- HgZn2Se3(010) slab in Cc, 18.5 Å thick film: HSE03 theoretical lowest direct band-gap energy E_dir 1.582 eV
- HfCoAl2, (001)-cut slab, thickness: approx. 13 Å, indexing: ordered cell: DFT-PBEsol N(E) within ~0.2 eV of E_F 0.453 states/eV per atom
- Cu2WO4 in P-1, calcium substituting for copper (site 1 of 5), 1 of 8 replaced: DFT-PBEsol net μ_spin per cell 1 μB
- anatase TiO2 in I4_1/amd, palladium substituting for titanium, 1 of 10 replaced: DFT-HSE06 substitution energy E_sub 9.82 eV
- CdZn2S2Te in Imm2, bromine substituting for tellurium, 1 of 5 replaced: DFT-r2SCAN a 3.945 Å, cell parameter along the b axis 12.45 Å, unit cell dimension c 5.810 Å, ⟨d_NN⟩ (dopant site, 4-fold coordination) 2.815 Å, ΔV_atom/V_atom -1.044 %
- Hf3Fe2Cu in P4/mmm, neutral copper on the iron site, 24-atom cell, chemical potentials of the pure elements: MACE-MPA-0 (machine-learned potential) defect formation enthalpy ΔH_f 0.51 eV
- ordered Cd0.6Hg0.4Se(11-20) slab in R3m, 4.3 Å thick film: DFT-PBEsol surface energy σ 0.24 J/m²
- BaMg6Zn4 in P-6m2, indium substituting for zinc (8-fold site), 1 of 12 replaced: DFT-HSE06 N(E) within ~0.4 eV of E_F 0.340 states/eV per atom
- Zr2VN3(010) slab in Immm, 8.9 Å thick film: DFT (LDA) (remark: doubtful: it includes the strain energy of another functional's geometry) surface energy σ 1.68 J/m²
- half-Heusler NbCoGe: PBEsol+DMFT maximum dynamically screened moment of a d shell in the paramagnetic state 0.045 μB, maximum equal-time d-shell moment 1.715 μB
- MgMnIn4Se5S3 in P1: SCAN+rVV10 (remark: doubtful: it includes the strain energy of another functional's geometry) E_f -0.82 eV per atom
- Ca2Ag4ZnAl3 in P-4m2: DFT (LDA) N(E) within ~0.4 eV of E_F 0.507 states/eV per atom
- Ba2AuO2Br in R-3m, neutral vacancy on the bromine sublattice, 24-atom cell, chemical potentials of the pure elements: PET-OMat-S (machine-learned potential) defect formation enthalpy ΔH_f 3.61 eV
- La2NiPtO6 in C2/m, Al substituting for Ni, 1 in 4: DFT-HSE06 (remark: not the ground state; doubtful: the k-mesh, or the interpolation on it, may be too coarse) theoretical energy separation between the highest filled and lowest empty states 0.184 eV
- BaPdAg2 in R-3m, (11-20) surface, 6.9 Å film: DFT-HSE06 theoretical E_g 0.00 eV
- Ir8Pd in I4/mmm: DFT-PBEsol V/N 14.1 Å³ per atom